sodium–hafnium neutral-atom pair in isolation, lowest state found, V(r)/(Z_1Z_2e²/4πε_0r)
functional: scalar-relativistic r²SCAN
remark: not checked against measurements; lacks spin-orbit coupling, which matters here
screening function of the repulsive pair potential at 1.5 Å: 0.00170
screening function of the repulsive pair potential at 1.6 Å: 0.00125
screening function of the repulsive pair potential at 1.8 Å: 0.000701
screening function of the repulsive pair potential at 2 Å: 0.000401
screening function of the repulsive pair potential at 2.2 Å: 0.000216
screening function of the repulsive pair potential at 2.4 Å: 9.91e-05

gas-phase ion-pair formation e⁻ + TaCl2(OEt) → TaCl(OEt)⁺ + Cl⁻ + e⁻
functional: PBE0-D3(BJ)//ωB97X-D3(BJ)
remark: not checked against measurements; a ground state's spin is unsure
thermodynamic energy threshold E_thr at 0 K: 8.19 eV

the reaction CHCHC* → CHC* + CH* on Al-terminated RuAl(100)
functional: harmonic transition-state theory on rev-vdW-DF2
remark: this method missed its lab check on barriers
log₁₀ of the forward rate constant kf (s⁻¹) at 200 °C: -3.6
log₁₀ of the forward rate constant kf (s⁻¹) at 300 °C: -0.6
log₁₀ of the forward rate constant kf (s⁻¹) at 400 °C: 1.6
common logarithm of the rate constant of the back reaction in s⁻¹ per site, at 300 °C and unit coverages: 6.7

CuAu-I ordered In0.5Ga0.5As, O-on-As substitution (O_As), ordered phase of the alloy, minimum-energy defect configuration at each q
functional: HSE
remark: not checked against measurements
relaxation volume for q = +1, EF at the VBM: -11.5 Å³
relaxation volume for q = +1, EF at the CBM: 5.1 Å³
slope of defect formation energy vs. (001) biaxial tensile strain, charge state +1, Fermi level at VBM: -10 meV/%
minimum strain derivative of the defect formation energy over orientations, uniaxial tension along [100] of the tetragonal cell, charge state +1, Fermi level at the VBM: -51 meV/%
strain coefficient of the formation energy (tension positive) for uniaxial loading along [100] of the tetragonal cell with free lateral relaxation, most positive over orientations, charge +1, Fermi level at EV: 41 meV/%

the aqueous cleavage of the In-O bond of In(OH)2(H2O)-OIn(OH)2(H2O) (a cluster model of In2O3) by H2PO4⁻, 3 further explicit waters, etchant at 1 mol/L, a path on which the metal first binds the new group
functional: r²SCAN-D4/SMD//B3LYP-D4
remark: this method missed its lab check; includes the metal's uptake of water; the metal may hold too few waters; forms with a further bridge, which can be much lower, were left out
G(product complex) − G(separated reactants) at 25 °C: -66.8 kJ/mol

the reaction Al(acac)(CH3)* → Al(acac)* + CH3* on Rh(111), acac: acetylacetonate
functional: harmonic transition-state theory on r²SCAN+rVV10//rev-vdW-DF2
remark: the same calculation in rev-vdW-DF2 missed its lab check on barriers; the slab's lower magnetic state isn't used
log₁₀ of the forward rate constant kf (s⁻¹) at 200 °C: 5.0
log₁₀ of the forward rate constant kf (s⁻¹) at 300 °C: 6.3
log₁₀ of the forward rate constant kf (s⁻¹) at 400 °C: 7.2
common logarithm of the rate constant of the back reaction in s⁻¹ per site, at 300 °C and unit coverages: 9.0

a (111) superlattice of perovskite SrTiO3 and LaScO3, 1 and 1 cation planes in turn, stress-free, space group Pc, pseudocubic axes a ≤ b ≤ c
functional: LDA
remark: the same calculation in PBEsol on the r2SCAN+rVV10 structure missed its lab check
high-frequency dielectric constant along a: 5.44
clamped-ion permittivity along the b axis: 5.49
ε^∞_cc: 5.49

rock-salt YP (space group Fm-3m), r2SCAN structure
functional: HSE
remark: its Fermi surface is small, so slight doping could change this greatly
ρ₀λ product (constant mean free path approximation): 156 ×10⁻¹⁶ Ω m²

dissociation of H from adsorbed SiH3OC(CH3)(CHC(CH3)(O)), leaving SiH2OC(CH3)(CHC(CH3)(O))* with H* also adsorbed, at Mo(321)
functional: harmonic transition-state theory on optB88-vdW//rev-vdW-DF2
remark: the same calculation in rev-vdW-DF2 missed its lab check on barriers; it probably has a faster way to split
common logarithm of the rate constant of the back reaction in s⁻¹ per site, at 300 °C and unit coverages: 0.5
log10 of the reactive sticking coefficient at 300 °C: 0.0

gaseous BH2(CO), name: carbonyldihydridoboron
functional: binary-encounter-Bethe (BEB) theory on Hartree-Fock orbitals with an ωB97M-V threshold
remark: not checked against measurements
total electron impact ionisation cross-section at 10 eV: 0.0925 Å²
total electron impact ionisation cross-section at 12 eV: 0.265 Å²
total electron impact ionisation cross-section at 15 eV: 0.555 Å²
total electron impact ionisation cross-section at 20 eV: 1.47 Å²
total electron impact ionisation cross-section at 30 eV: 3.18 Å²
total electron impact ionisation cross-section at 50 eV: 4.70 Å²

dipalladium silicide (Pd2Si) (space group P-62m), bound N–vacancy pair, with the vacancy on the Si site,, lowest-energy Si site
functional: r²SCAN+rVV10 on rescaled r²SCAN geometries
remark: not checked against measurements; the whole cell distorts, so it may depend much on the cell's size
log10 of the vacancy concentration per host atom required to trap 50% of the N at 100 °C: -9.3
log10 of the vacancy concentration per host atom required to trap 50% of the N at 400 °C: -5.4
log10 of the vacancy concentration per host atom required to trap 50% of the N at 800 °C: -3.6

free-standing 1T-SnS2 monolayer with Be at the Sn site
functional: HSE
remark: a charge is only barely stable
equilibrium charge state at midgap: 0.00 e
highest stable charge state: 2 e
q_min (stable charge states): -2 e

layer of atomic O on the Al/Co-terminated CoAl(110) surface, oxygen coverage 10.3 nm⁻²
functional: BEEF-vdW on rescaled rev-vdW-DF2 geometries
remark: the same calculation in rev-vdW-DF2 missed its lab check on pure metals; magnetic, but relaxed without spin
mean adsorption energy per O atom (O taken from gaseous H2O minus H2, negative if exothermic): -0.85 eV

pseudomorphic Ti/Ir(110)
functional: r²SCAN+rVV10
remark: this method missed its lab check on wetting
energy per atom to add ML 1, referenced to strain-free bulk metal (negative if wetting): -2.08 eV
layer-resolved formation energy per atom, ML 2, relative to unstrained bulk metal: 0.38 eV
layer-resolved formation energy per atom, ML 3, relative to unstrained bulk metal: -0.04 eV
surface energy change Δγ at 1 ML, with the film metal referenced to its bulk: -3.20 J/m^2
binding energy per atom of the first monolayer relative to free atoms (positive = bound): 6.95 eV
energy of the substrate-capped first monolayer relative to the uncapped overlayer, per film atom: -0.23 eV

dried amorphous SiO2 surface exposing strained Si sites (free OH density 1.4 nm⁻²), reaction O-H* + B2H6 → O-B2H5* + H2, 1.45 nm² surface unit cell
functional: HSE06-D3(BJ)//r²SCAN+rVV10
remark: not checked against measurements; one patch of a glass that a learned potential made; other bonds change too; the gaseous product is hardly bound there; the slab has a lower form
reaction energy from the separated reactants to the adsorbed products: 0.13 eV

amorphous HfO2 surface bearing 6.7 OH groups per nm², reaction O-H* + SiMe(NMe2)3 → O-SiMe(NMe2)2* + HNMe2 (SiMe(NMe2)3 = tris(dimethylamino)(methyl)silane), 1.19 nm² surface unit cell
functional: r²SCAN+rVV10
remark: this method missed its lab check on barriers; one patch of a glass that a learned potential made
Ea from the adsorbed state: 1.09 eV
energy of the transition state with respect to the separated reactants: -0.16 eV